We ran DFT-r2SCAN on Si migration by the interstitial mechanism in Zr (P63/mmc) (remark: not checked against measurements) and found that its solution energy at the highest saddle (against bulk Si) is 0.84 eV.
We ran rev-vdW-DF2 on the reaction Mo(PhEt)* + O* → Mo(cyclo[C(CHCH3)CHCHCHCHCH])* + OH* on Mo(111) (PhEt: ethylbenzene) and found that its C-H distance in the transition state (breaking bond) is 1.45 Å, its H-O distance in the transition state (forming bond) is 1.28 Å, its magnitude of the transition state's imaginary frequency (rigid slab) is 1463 cm-1, its net Bader charge on the adsorbate in the transition state is -1.08 e and its zero-point correction to the forward barrier is -0.15 eV.
When an O atom (bonded to 1 In and 2 Ga; 3.41 Å from the defect) at an O vacancy holding one H (charge -1; as H on metal; the missing O was bonded to 2 Ga and 1 Zn; nearest metals In at 1.8 Å, Zn at 2.1 Å, Ga at 2.7 Å, In at 3.0 Å and Ga at 3.1 Å) in non-crystalline In–Ga–Zn oxide with [In]:[Ga]:[Zn] = 1:1:2 is calculated with DFT-r2SCAN (remark: not checked against measurements; a learned potential made the glass; it may ionize in a larger cell; metals trap two of the electrons, and in HSE06 such forms are almost never as stable as charge +1; without the cell's charged background, about 0.2 eV higher per unit of positive charge; with the core hole its sign may differ), the initial-state O 1s binding-energy shift (relative to its element's mean in the defect-free film) is -0.19 eV and the initial-state O 1s binding-energy shift (relative to the same atom without the defect) is -0.13 eV.
When an isolated system of one neutral silicon atom and one neutral cesium atom (lowest-energy state found, with respect to the isolated atoms) is calculated with scalar-relativistic CCSD(T) (remark: not checked against measurements), the interaction energy (0.7 Å apart) is 520.5 eV, the interaction energy (0.8 Å apart) is 328.9 eV, the interaction energy (0.9 Å apart) is 219.1 eV, the interaction energy (1 Å apart) is 152.4 eV, the interaction energy (1.1 Å apart) is 108.3 eV and the interaction energy (1.2 Å apart) is 76.84 eV.
When the gas-phase dissociation InCl2(OPh)⁻ → InCl(OPh) + Cl⁻ is calculated with ωB97M-V//ωB97X-D3(BJ) (remark: not checked against measurements), the dissociation energy at 0 K is 2.60 eV.
We ran DFT-HSE06 on polar Pca2₁ Hf0.5Zr0.5O2 containing Yb on 18.8% of cation sites together with compensating O-site vacancies on 4.69% of O sites (cell and ions relaxed to zero stress, single Hf13Zr13Yb6O61 SQS cell) (remark: not checked against measurements; the polar phase is strongly distorted; 4f levels left out) and found that its calculated band gap (counting any defect levels) is 4.96 eV.
When Mo_i in monoclinic HfO2 (P21/c) (charge +2, spin 1, about Ci symmetry, nucleus: Hf with 7 O at 2.03 to 2.23 Å, 3.83 Å from the atom with the most spin, mean of 2 alike) is calculated with DD-PBE0 on HSE06 geometries (remark: the ground state is unsure), the net spin on the atom (in its Voronoi cell) is 0.005 electrons.
When the reaction [C5H7O2]* + Zr(NMe2)4 → NMe2* + [C5H7O2]Zr(NMe2)3* (Zr(NMe2)4 = tetrakis(dimethylamido)zirconium) at a full inhibitor layer of acetylacetone (enol) (bound by Hacac → C5H7O2* + ½ H2; 2.7 per nm²) on W(110) (clean surface) (in-plane cell area 1.48 nm², pressure of the gas 10 Pa) is calculated with transition-state theory on r2SCAN+rVV10 (remark: not checked against measurements; a higher saddle may lie on the way; the product can fall back, so it assumes a further step that takes 1 s; with estimated vibrations), the log10 of the net rate per site in s⁻¹, ignoring competing reactions (150 °C) is -32.5, the log10 of the net rate per site in s⁻¹, ignoring competing reactions (250 °C) is -27.7 and the log10 of the net rate per site in s⁻¹, ignoring competing reactions (350 °C) is -24.9.
We ran rev-vdW-DF2//r2SCAN+rVV10 on the reaction O(surface) + Cl2(g) → 2 Cl(surface) + 1/2 O2(g) on initially clean anatase TiO2(101) after substitution of 3.4 O atoms per nm², each by 2 Cl (1.16 nm² supercell) (remark: not checked against measurements) and found that its mean reaction energy (from zero up to this coverage) is -0.08 eV.
When an O atom (bonded to 3 In and 1 Zn; 2.82 Å from the defect) at an O vacancy (charge 0; the missing O was bonded to 3 In and 1 Ga; nearest metals Ga at 1.4 Å, In at 1.9 Å, In at 2.2 Å, In at 2.6 Å and Ga at 3.4 Å) in a-InGaZnO4 is calculated with DFT-r2SCAN (remark: such values missed their lab check; a learned potential made the glass), the quadrupole coupling C_Q of ¹⁷O is 3.57 MHz and the field-gradient asymmetry η is 0.23.
When Sn substituting for P at the (110) antiphase boundary in InP (F-43m) (after a lateral shift from the ideal structure, charge state -1) is calculated with HSE06 on r2SCAN geometries (remark: not checked against measurements; the reference site may not be converged), the segregation energy (on the site nearest the fault plane, negative if bound) is -0.596 eV.
When the aqueous-phase reaction of HF with SiH2(SiH3)-SiH3 (Si cluster model) that breaks the Si-Si bond (explicit solvation by 3 extra waters, 1 molar etchant, direct channel, not via an adduct) is calculated with ωB97M-V/C-PCM//B3LYP-D4 (remark: this method missed its lab check), the Gibbs energy of the reactant complex relative to the separated reactants (25 °C) is 35.2 kJ/mol, the Gibbs energy of the transition state relative to the separated reactants (Si-F forms, Si-Si breaks and 3 H transfers, 25 °C) is 113.1 kJ/mol and the Gibbs energy of the product complex relative to the separated reactants (25 °C) is -47.4 kJ/mol.
We ran RPBE ΔSCF on r2SCAN+rVV10 geometries on a surface Ru atom (bonded to 9 Ru, and to F of the adsorbate; level with the adsorbate-free surface's top heavy atom; one of 3 alike) beside intact adsorbed TaF5 on bare Ru(0001) slab (at a coverage of 0.99/nm²) (remark: its lab check passed, but had no case like this) and found that its core-level Ru 3d5/2 binding energy (from the Fermi level, calibrated to one measured line) is 279.80 eV and its core-level Ru 3d5/2 binding-energy shift (relative to the substrate's own line) is -0.20 eV.
When F⁻-induced Si–N bond scission in Si(NH2)3-NHSi(NH2)3 (a cluster representing silicon nitride) in water (1 M etchant, 3 more waters treated explicitly, associative channel) is calculated with LC-ωPBE-D3(BJ)/SMD//B3LYP-D4 (remark: this method missed its lab check), the Gibbs energy of the reactant complex relative to the separated reactants (25 °C) is 30.9 kJ/mol, the Gibbs energy of the first transition state relative to the separated reactants (Si-F forms, 25 °C) is 75.1 kJ/mol, the Gibbs energy of the first intermediate relative to the separated reactants (adduct, 25 °C) is 56.0 kJ/mol, the Gibbs energy of the second transition state relative to the separated reactants (H transfer, 25 °C) is 76.8 kJ/mol, the Gibbs energy of the second intermediate relative to the separated reactants (adduct, 25 °C) is 67.6 kJ/mol and the Gibbs energy of the third transition state relative to the separated reactants (Si-N breaks, 25 °C) is 81.7 kJ/mol.
We ran r2SCAN-D4//ωB97X-D3(BJ) on the gas-phase dissociative electron attachment e⁻ + TiCl4(OMe2) → TiCl3(OMe2) + Cl⁻ (remark: not checked against measurements) and found that its thermochemical threshold energy at 0 K is -0.08 eV.
When W_i in GaN (total magnetic moment 2 μB for q = +2 and 1 μB for q = +1, metastable configuration at q = +1) is calculated with HISS (remark: such values missed their lab check), the vertical emission energy if radiative (electron capture at charge +2) is 0.12 eV, the vertical photoionization energy (electron release from charge +1) is 1.37 eV, the vertical emission energy if radiative (hole capture at charge +1) is 2.68 eV and the vertical photoionization energy (hole release from charge +2) is 3.94 eV.
When the gas-phase dissociative electron attachment e⁻ + SnMe(SiH3) → Sn(SiH3)⁻ + CH3 is calculated with PBE0-D3(BJ)//ωB97X-D3(BJ) (remark: not checked against measurements), the thermochemical threshold energy at 0 K is 0.64 eV.
When the reaction Hf(NMe2)4 → Hf(NMe2)3* + NMe2* (Hf(NMe2)4 = tetrakis(dimethylamido)hafnium) at a full inhibitor layer of 3-hexyne (bound by hexyne → C6H9* + ½ H2; 2.7 per nm²), less one molecule per cell, on Cu(111) (clean surface) (surface cell area 1.48 nm²) is calculated with rev-vdW-DF2//r2SCAN+rVV10 (remark: not checked against measurements; an unconfirmed saddle; the inhibitors move aside, over an unknown barrier), the transition-state energy (relative to the separated reactants) is 1.08 eV and the activation barrier (from the adsorbed state) is 1.84 eV.
We ran harmonic transition-state theory on r2SCAN+rVV10//rev-vdW-DF2 on BOC(CH3)(CHC(CH3)(O))_ad → acac_ad + B_ad on rhodium (211) (acac: acetylacetonate) (remark: the same calculation in rev-vdW-DF2 missed its lab check on barriers; the slab's lower magnetic state isn't used) and found that its log10 of the forward rate constant in s⁻¹ (200 °C) is -0.4, its log10 of the forward rate constant in s⁻¹ (300 °C) is 2.0, its log10 of the forward rate constant in s⁻¹ (400 °C) is 3.7 and its log10 of the backward rate constant in s⁻¹ (300 °C, per site at unit coverages) is 4.0.
When the Ge–H oxidation reaction between the germanium model cluster Ge(GeH3)2(OH)-H and H2O2 in water (extra explicit H2O: 3, etchant: 1 mol/L, mechanism: one-step oxidation) is calculated with ωB97M-V/C-PCM//B3LYP-D4 (remark: this method missed its lab check; probably too high, as this functional overestimates saddles with a long O-O bond), the Gibbs energy of the transition state relative to the separated reactants (Ge-O forms, H-O forms, Ge-H breaks, O-O breaks and H transfer, 25 °C) is 158.0 kJ/mol.
We ran B3LYP-D4/C-PCM on the third intermediate in the aqueous cleavage of the Si-N bond of Si(NH2)3-N(CH3)SiH3 (a cluster model of SiCN) by water (helped by H3PO4) (3 further explicit waters, etchant at 1 mol/L, associative path; at this point: adduct) and found that its Si-N distance (bond to the leaving group) is 1.719 Å, its Si-O distance (new bond) is 1.635 Å and its angle between the new bond and the bond to the leaving group is 123 degrees.
When a Br atom (bonded to 2 Ni and Al of the surface) of reacted SiBr4 (split into Br3Si (on Al and Ni) and Br (on Al and Ni)) on clean NiAl(110) surface (at a coverage of 1.08/nm²) is calculated with PBEsol ΔSCF on r2SCAN+rVV10 geometries (remark: its lab check passed, but had no case like this; other products may be lower), the core-level Br 3d5/2 binding energy (from the Fermi level, calibrated to one measured line) is 69.34 eV.
When gaseous Ba(MeCp)2 is calculated with PBE0-D3(BJ), the dipole moment is 4.01 D, the HOMO energy is -5.59 eV, the calculated HOMO-LUMO gap is 4.59 eV, the zero-point energy is 578.5 kJ/mol, the standard entropy at 298 K is 502 J/(mol K) and the harmonic wavenumber of the strongest infrared band is 758 cm-1.
We ran PBE0-D3(BJ)/SMD//B3LYP-D4 with 12 explicit outer waters on the aqueous half-reaction [FeCl(H2O)5]²⁺ + e⁻ ⇌ [FeCl(H2O)5]⁺ (remark: the method's mean absolute error on like measurements is 0.19 V) and found that its standard reduction potential vs SHE is 0.80 V.